Calculated properties

When ZnAlON [Pca2$_1$] is calculated with HSE06+D3, the mean atomic volume is 10.8 Å3/atom.
When Mg2HgZnSe4 [I-42m] is calculated with r²SCAN, the lattice thermal conductivity along the a axis at 300 K from the Boltzmann transport equation with r2SCAN is 2.73 W/m·K, the b-axis lattice thermal conductivity at 300 K from the Boltzmann transport equation with r2SCAN is 2.73 W/m·K, the phonon thermal conductivity along the c axis at 300 K from r2SCAN Boltzmann transport calculations is 2.22 W/m·K, the Λ at κ$_{cum}$/κ$_L$ = 0.5 (r2SCAN phonon BTE, 300 K) is 51.2 nm, the isotopically pure average lattice thermal conductivity at 300 K (r2SCAN, BTE) is 2.62 W/m·K and the r2SCAN BTE 4ph share of heat-carrying phonon scattering at T = 300 K is 23.8 %.
We ran r2SCAN+rVV10, for the best-conducting or the mean polarisation on Y6IrSe5 [C2/m] (remark: above a zero of ε1 at 0.69 eV that is too damped to count) and found that its energy of the first plasmon for the polarisation of highest conductivity or averaged over polarisations is 16.43 eV.
When Ag$_6$ZnSn [Pmm2] is calculated with r²SCAN, the formation energy is 0.02 eV atom⁻¹.
We ran r²SCAN on Hf$_2$Fe$_3$Al [R-3m] and found that its mass density is 10.27 g cm⁻³, its ΔE vs. competing phases is 17 meV/atom, its cohesive energy of the solid is 5.37 eV atom⁻¹ and its total density of states (TDOS) at E$_F$ is 0.57 per eV per atom.
We ran r2SCAN+U with independent particles and r2SCAN+U's gap on MgNi$_4$O$_8$ [R-3m] (gap: own, wavelength: 589, thickness: 500) and found that its α(589 nm) is 8.98 per μm, its theoretical maximum solar cell efficiency for a film 500 nm thick is 14.1 % and its ion-clamped dielectric constant within the independent-particle approximation (IPA) is 8.27.
We ran r²SCAN on Ti2SnO6 [P42/mnm] and found that its mean atomic volume is 11.0 Å3/atom.
We ran r2SCANh on LaHfSbO$_6$ [P312] and found that its net magnetization is 0.00 μB/atom.
We ran r²SCAN on mu-Nb$_7$Fe$_6$ and found that its formation energy is -0.02 eV atom⁻¹.
We ran GGA-PBEsol on BiSc$_2$O$_2$ [I4/mmm] and found that its resistivity of a square wire of width 8 nm at 300 K is 27.6 μΩ-cm.
When ScGeTe$_4$ (011) [Cmc2$_1$] is calculated with r2SCAN+D4, the specific surface energy is 0.26 J/m².
We ran PET-MAD, in a cluster expansion on structures that the potential relaxed and DFT didn't on ordered Ge$_{0.5}$Si$_{0.5}$S$_2$ [I-4] (pair: Ge Si) and found that its critical temperature for disordering predicted by a machine-learned interatomic potential's cluster expansion is 100 K, its complete disordering temperature (MLIP-based cluster expansion) is 100 K, its fraction of antisite defects at 1000 K (ML potential cluster expansion) is 50 % and its cluster-expansion ordering energy based on a machine-learned interatomic potential is 2 meV/atom.
When Li$_2$NiW$_2$O$_8$ [P-1] is calculated with HSE06, on the structure from r2SCAN+U, of the electrons alone, at long wavelengths, the birefringence is 0.100 and the refractive index is 2.045.
When CdI2-type hafnium(IV) telluride is calculated with r²SCAN, the K$_0$ is 20 GPa.
We ran DD-RSH-CAM with spin-orbit coupling on Ge$_2$SeS$_2$ [Cc] and found that its calculated VBM–CBM gap is 2.61 eV.
We ran Meep, on r2SCAN with the gap of HSE06 on M'-gadolinium orthotantalate and found that its 248 nm extinction ratio as a wire-grid polarizer is 0.2 dB and its wire-grid polarizer transmittance at 248 nm is 100 %.
We ran Boltzmann equation in r2SCAN, with Li's mass set to 107.9 on Li$_2$CdSnS$_4$ [Pmn2$_1$] (temperature: 300, mass of: Li, mass: 107.9) and found that its directionally averaged κ$_L$ at 300 K from the r2SCAN phonon BTE with one element's mass altered is 4.41 W/m·K, its lattice thermal conductivity along the most conductive direction at 300 K (BTE, r2SCAN, atomic mass of one element changed) is 5.05 W/m·K, its κ$_{lat}$ along the lowest-conductivity axis (T = 300 K, BTE, r²SCAN, mass of one atomic species changed) is 3.28 W/m·K, its κ$_{lat}$ anisotropy ratio (max/min) at 300 K from the r2SCAN phonon BTE with mass substitution on a single element is 1.54, its mean phonon thermal conductivity of the isotopically pure crystal at 300 K from the Boltzmann transport equation in r2SCAN, with the mass of one element altered is 4.58 W/m·K and its r²SCAN BTE mode-averaged phonon linewidth normalized by frequency at 300 K with mass substitution on one element is 1.85 %.
We ran r²SCAN on Eu$_2$AsCl [R-3m] and found that its K$_0$ is 33 GPa.
When Ba$_3$Ge$_2$Sb$_4$ [P2$_1$/c] is calculated with r²SCAN, the ion-clamped dielectric constant is 12.06.
We ran Boltzmann equation in PET-OMat, on a structure that the potential relaxed and DFT didn't on TlCrAsO$_6$ [C2] (temperature: 300) and found that its mean frequency-normalised phonon linewidth at 300 K from MLIP-based Boltzmann transport is 2.52 %, its ratio of coherences' conductivity κ$_C$ to total lattice thermal conductivity at 300 K (Boltzmann equation, machine-learned force field) is 8.31 %, its four-phonon scattering fraction for heat-carrying phonons at 300 K (BTE, MLIP) is 5.1 % and its Λ$_{50}$ at 300 K (phonon BTE, MLIP) is 19.4 nm.
When scheelite-type zirconium orthogermanate is calculated with harmonic phonons in HSE06 (as a correction to r2SCAN's), the first moment of the normalized HSE06 phonon DOS is 419.8 cm⁻¹, the HSE06 zero-point energy is 78.1 meV/atom, the minimum phonon frequency over cell-doubling q-points from HSE06 (negative values denote imaginary frequencies) is 93 cm⁻¹ and the upper limit of the HSE06 phonon spectrum is 844 cm⁻¹.
We ran Boltzmann equation in r2SCAN on CuMg$_{30}$AlO$_{32}$ [P4/mmm] and found that its highest-to-lowest directional ratio of lattice thermal conductivity κ$_l$ at 300 K obtained by solving the BTE with r2SCAN force constants is 1.07, its minimum over directions of the lattice thermal conductivity κ$_l$ at 300 K from r2SCAN Boltzmann transport is 20.13 W/m·K, its average frequency-normalised phonon linewidth at 300 K (Boltzmann transport, r2SCAN) is 0.91 %, its r2SCAN BTE lattice thermal conductivity at 300 K, averaged over x, y and z is 21.12 W/m·K and its mean phonon thermal conductivity κ$_{ph}$ at 300 K and 20 nm grain size calculated with the r2SCAN functional is 7.65 W/m·K.
When schiavinatoite (NbBO$_4$) is calculated with HSE06, the net magnetization is 0.00 μB/atom.
When Pd13Te2 [C2/m] is calculated with r²SCAN, the formation energy is -0.15 eV atom⁻¹.